Simulation summary

At the r²SCAN+rVV10 level, K2AgCaBr5 (Cmc21, orthorhombic) shows an E_f of -1.75 eV per atom. According to r²SCAN+rVV10, SnTe2 (Pbca, orthorhombic) has a reflectance at 450 nm of 43 %, a reflectance at 550 nm of 39 %, a reflectance at 633 nm of 41 % and a reflectance at 650 nm of 41 %.